gas-phase dissociative ionization e⁻ + Ca(allyl)2 → Ca(allyl)⁺ + allyl + 2 e⁻ by PBE0-D3(BJ)//ωB97X-D3(BJ) (remark: not checked against measurements) => thermodynamic threshold (T = 0 K) 7.70 eV
sinoite (Si₂N₂O), nitrogen-on-oxygen antisite defect, charge -1, atom: N with 2 Si at 1.62 Å, part of the defect by r²SCAN ΔSCF (remark: such values missed their lab check) => N 1s core-level shift (CLS) referenced to the ideal bulk crystal -3.37 eV, initial-state contribution to the N 1s core-level shift relative to the perfect crystal -3.06 eV, final-state relaxation contribution to the N 1s BE shift from the perfect-lattice value -0.31 eV
amorphous Ga-Zn-O with Ga:Zn = 1:1, Ga atom (neighbours O at 1.84, 1.85, 1.86 and 1.95 Å; nearest metal Zn at 2.76 Å; 4.65 Å from the defect) at an O vacancy (charge +1; the missing O was bonded to 1 Ga and 2 Zn; nearest metals Zn at 1.6 Å, Zn at 2.0 Å, Ga at 2.8 Å, Ga at 3.2 Å and Ga at 3.4 Å) by LAK on r²SCAN geometries (remark: a learned potential made the glass; this form is never the stable one in HSE06) => s-orbital spin population in the atom's PAW sphere 0.002 electrons, p component of the local spin magnetization in the PAW sphere 0.001 electrons, n_d↑ − n_d↓ in the atom's PAW sphere 0.000 electrons
amorphous In-Zn-O with In:Zn = 1:3, O atom (bonded to 2 In and 2 Zn; 3.90 Å from the defect) (the higher in coupling of 2 such) at an O vacancy holding one H (charge -1; as H on metal; the missing O was bonded to 1 In and 3 Zn; nearest metals In at 1.4 Å, Zn at 1.8 Å, Zn at 2.1 Å, Zn at 2.7 Å and Zn at 3.3 Å) by LAK on r²SCAN geometries (remark: such values missed their lab check; a learned potential made the glass; it may ionize in a larger cell; metals trap two of the electrons, and in HSE06 such forms are almost never as stable as charge +1) => nuclear quadrupole coupling constant C_Q of ¹⁷O 1.88 MHz
the reaction SiOCH(CH2N(CH3)2)(CH3)* → dmap* + Si* on Ni/Si-terminated NiSi(111), dmap: 1-dimethylamino-2-propoxide by RPBE//rev-vdW-DF2 (remark: not checked against measurements) => energy of reaction with all species adsorbed separately -0.16 eV
missing O atom with Cl added, near the boundary of amorphous HfO₂ on amorphous In₂O₃, 0.6 Å into the amorphous In2O3 from interface 1 by DFT-r2SCAN (remark: one site in one model; not checked against measurements) => dissociation energy for release of a free Cl atom, defect charge q = +1 in both initial and final states 3.43 eV
hydroxylated α-cristobalite SiO₂(101) (single silanols, 4.9 OH/nm²), N atom (in C7H13N2Zr; bonded to 2 C and Zr) of the adsorbed product of the step O-Zr(C5H5)(NMe2)2* + NH3 → O-Zr(C5H5)(NH2)(NMe2)* + HNMe2 (earlier: ZrCp(NMe2)3 binds at O-H and loses NMe2 as HNMe2), coverage 0.61 per nm² by r²SCAN ΔSCF on r²SCAN+rVV10 geometries (remark: its lab check passed, but had no case like this; the product may have lower forms) => N 1s binding energy (referenced to the vacuum level of the adsorbate-free surface, calibrated to one measured line) 403.47 eV
the aqueous equilibrium [Ge(OH)5]⁻ + C2H4O2 ⇌ [Ge(C2H3O2)(OH)4]⁻ + H2O, ligand, in any protonation state: acetate by DLPNO-CCSD(T)/CBS//B3LYP-D4 plus ωB97M-V/SMD solvation with no outer waters (remark: not checked against measurements, and ωB97M-V/SMD's mean absolute error on binding constants is 8.1 log units) => logarithmic equilibrium constant log K at 25 °C 5.5
zinc-blende Si₀.₅Ge₀.₅, silicon-site yttrium, an ordered alloy, in its lowest form at each charge by DFT-HSE06 (remark: not checked against measurements) => thermodynamic transition level ε(+1/0) relative to the valence band maximum at a hydrostatic volumetric strain of -1.5% 0.161 eV, thermodynamic transition level ε(+1/0) relative to the valence band maximum at a hydrostatic volumetric strain of +1.5% 0.110 eV, thermodynamic transition level (+1/0) relative to the valence band maximum, uniaxial stress along [110] giving +1% strain, energetically preferred orientation 0.135 eV
CN adsorbed on Al/Ni-terminated NiAl(110) precovered with 6.4 CN per nm², 0.94 nm² cell by rev-vdW-DF2 (remark: the layer rearranges into a higher form than its reference, and a lower one may exist) => Bader charge on the adsorbate (net) -1.27 e, change in surface work function after adsorption 0.65 eV, harmonic ν_max of the adsorbate 1717 cm⁻¹
bare Mo(110), (dimethylamino)trimethylsilane adsorbed, 1.12 nm² cell by transition-state theory on r²SCAN+rVV10 => Arrhenius activation energy of molecular desorption at 250 °C 1.30 eV, log10 of the attempt frequency for molecular desorption in s⁻¹ at 250 °C 18.6, base-10 logarithm of the rate constant for desorption of the intact molecule in s⁻¹ at 150 °C 3.2, base-10 logarithm of the rate constant for desorption of the intact molecule in s⁻¹ at 250 °C 6.1, base-10 logarithm of the rate constant for desorption of the intact molecule in s⁻¹ at 350 °C 8.1, base-10 logarithm of the rate constant for desorption of the intact molecule in s⁻¹ at 450 °C 9.5
bare W(110), (tert-butylimido)tris(dimethylamido)tantalum adsorbed, 1.13 nm² cell by r²SCAN+rVV10 => minimum Ta(molecule)–W(surface) distance 2.68 Å, minimum N(molecule)–W(surface) distance 2.01 Å, Δd_max(Ta–N)/d_0 upon adsorption 15 %, Bader charge of the adsorbate -0.94 e
gaseous (SiF3)2O, name: hexafluorodisiloxane by r²SCAN-D4//ωB97X-D3(BJ) (remark: this method's mean absolute error is over its lab check's limit; the ion is at best metastable) => adiabatic electron affinity EA_ad 0.12 eV
tetragonal perovskite BaTiO₃, titanium-site sodium by r²SCAN with HSE06 band edges + a polaron self-interaction correction (remark: the perfect host is probably unstable at 0 K) => ZPL energy for electron capture by the -2 charge state 2.88 eV, relaxation energy E_rel (electron capture, initial charge -2) 1.15 eV, mean phonon energy E_ph for capture of an electron by the -2 charge state 56 meV, lower-bound estimate of the Huang–Rhys parameter S for electron trapping in charge state -2 20.3, configuration-coordinate crossing-point barrier for electron capture by the -2 charge state 0.66 eV, PL FWHM (300 K, electron capture, initial charge -2) 0.67 eV
amorphous In-Ga-Zn oxide (In:Ga:Zn = 1:3:2), O atom (bonded to 4 Zn; 3.91 Å from the defect) at interstitial H (charge +1; as a hydroxyl; nearest metals Ga at 2.4 Å, Zn at 2.5 Å, Ga at 2.9 Å, In at 3.0 Å and In at 3.0 Å) by LAK on r²SCAN geometries (remark: such values missed their lab check; a learned potential made the glass) => nuclear quadrupole coupling constant C_Q of ¹⁷O -1.42 MHz
a-InGaZnO₄, O vacancy (charge +1; the missing O was bonded to 1 In and 2 Ga; nearest metals Ga at 2.2 Å, In at 2.3 Å, Ga at 2.9 Å, In at 2.9 Å and Zn at 3.6 Å) by DFT-r2SCAN (remark: not checked against measurements; a learned potential made the glass; this form is never the stable one in HSE06) => standard deviation of the full EPR spectrum due to In, Ga and H hyperfine splittings 185.6 mT, square root of the second central moment of the full EPR spectrum due to In, Ga and H hyperfine interactions without the nucleus contributing most 50.2 mT, participation ratio (PR) of the spin density as a fraction of a roughly 170-atom cell 0.052